Calculated properties

Cr3PtN (Pm-3m), B substituting for N, 1 in 8; PBEsol (remark: doubtful: the cells may be in different spin or electronic states, so their differences needn't come from the stated change); net spin magnetisation per cell: 0.204 μ_B
NiPt2W, thin (100)-oriented layer, approximately 10 Å in thickness, {110}-oriented with respect to the parent tetragonal axes; HSE06; theoretical band gap Eg: 0.00 eV
RuAl2 (I4/mmm); PBEsol+DMFT; highest long-lived on-site d-electron moment in the paramagnetic (PM) phase: 0.038 μ_B; instantaneous d-shell moment (maximum over sites): 1.383 μ_B; quasi-particle mass in units of the bare band mass: 1.093
Au2AgAl (P4/mmm), neutral Ag vacancy, 32-atom cell, from the pure elements; SCAN+rVV10 (remark: doubtful: it includes the strain energy of another functional's geometry); formation energy E_f: 0.98 eV
HfPd2Te6 (P-3m1), Pt-for-Pd substitution, 1 out of 8; rev-vdW-DF2; DOS within ~0.4 eV of EF: 0.493 states/eV per atom
delafossite copper gallium oxide, Pd-for-Cu substitution, 25% Pd doping; HSE06; theoretical energy gap between occupied and unoccupied states: 0.812 eV; net spin magnetisation per cell: 1 μ_B; largest local magnetic moment (spin contribution): 0.457 μ_B
Zr2TaFe (P4mm); r2SCAN; V/N: 18.6 Å³ per atom
Pd6InBi2 (P-62m); PBEsol; elastic stiffness constant C33: 150.9 GPa; elastic stiffness constant C44: 35.67 GPa; VRH Poisson's ratio: 0.382; vL (polycrystal): 3.890 km s⁻¹; shear sound speed (polycrystalline): 1.703 km s⁻¹; Debye temperature ΘD from the average sound velocity: 220.1 K
NbAl8 (R3m), far pair; CHGNet 0.3.0 (machine-learned potential) (remark: doubtful: the cell, or its vacuum, may be too small for this result); pair interaction energy E_int (negative values indicate attraction): 0.393 eV
IrMoRuW (Pmmm), In-for-Ru substitution, 1 out of 8; HSE06; DOS within ~0.4 eV of EF: 0.449 states/eV per atom
Cl2H3Rb5 (C2/m), neutral vacant Cl site, simulation box of 30 atoms; DD-r2SCANH; theoretical largest gap near EF: 2.786 eV; theoretical energy gap between occupied and unoccupied states: 2.300 eV; net spin magnetisation per cell: 1 μ_B; largest local magnetic moment (spin contribution): 0.014 μ_B
In3Au (Fm-3m); RPA@r2SCAN; formation energy per atom: 0.02 eV/atom